First-principles data

tetragonal Al4PAs2Sb (I-4) / PET-OMAD-S (machine-learned potential) / B0 66 GPa
tetragonal CuAsN2 (I-42d) / GAM / B0 132 GPa
rhombohedral SrAgZnGa (R3m) / GGA-PBEsol / B0 47 GPa
tetragonal LaPdP (I4_1md) / HSE / B0 111 GPa
orthorhombic CsCa2TaO5 (Immm) / MACE-MPA-0 (machine-learned potential) / B0 106 GPa
orthorhombic FeAs2 (Pnnm) / GGA-PBEsol / B0 160 GPa
Sr2Se3 (I41md) / SOGGA / B0 40 GPa
NaGeAs (R3m) / vdW-DF / B0 29 GPa
orthorhombic Li2ZnBr2Cl2 (Cmm2) / SG4 / B0 14 GPa
Ag2AsPN4 (I-4) / GGA-PBEsol / B0 171 GPa
tetragonal AlLa2Y (P4mm) / MACE-MPA-0 (machine-learned potential) / B0 39 GPa
Nb3CrMo4 (P4/mmm) / GGA-PBEsol / B0 239 GPa
monoclinic Fe6IrRh2Au3 (C2/m) / PET-OMat-S (machine-learned potential) / B0 151 GPa
tetragonal Ni3InAl2 (P4/mmm) / PET-OMat-S (machine-learned potential) / B0 138 GPa
orthorhombic SnGe3O8 (Cmmm) / GGA-PBEsol / B0 217 GPa
rhombohedral MgPb3SnSe5 (R3m) / PET-OMAD-S (machine-learned potential) / B0 51 GPa
Ta2NbCo6Cu3 (Immm) / r²SCAN / B0 237 GPa
tetragonal ZrTi2InB (P4/mmm) / GGA-PBEsol / B0 130 GPa
monoclinic In2Se2BrI (Cm) / PET-OMat-S+D3(BJ) (machine-learned potential) / B0 17 GPa
tetragonal LaAuTe (P4/nmm) / PET-OMat-S (machine-learned potential) / B0 55 GPa
orthorhombic Sn4SSe2Te (Cmmm) / GGA-PBEsol / B0 54 GPa
triclinic Sr4AsP11 (P1) / PET-OMat-S (machine-learned potential) / B0 30 GPa
InGa5P3As3 (P3m1) / GGA-PBEsol / B0 72 GPa
rhombohedral Li4ZnN2 (R-3m) / SevenNet-0 (machine-learned potential) / B0 68 GPa
tetragonal MgZrPd2 (P4/mmm) / GGA-PBEsol / B0 113 GPa
tetragonal Nb4Mo (I4/m) / GGA-PBEsol / B0 198 GPa
cubic LaSeCl (F-43m) / GGA-PBEsol / B0 59 GPa
hexagonal HfTaCSb (P-6m2) / PET-OMat-S (machine-learned potential) / B0 157 GPa
trigonal Pb2HgSSe2 (P3m1) / SevenNet-0 (machine-learned potential) / B0 27 GPa
Na2In3Br4Cl (C2/m) / PET-MAD-S 1.6 (machine-learned potential) / B0 17 GPa
monoclinic CsAg2Cl2I (P2_1/m) / HSE / B0 7 GPa
orthorhombic V2NbCN2 (Imm2) / GGA-PBEsol / B0 291 GPa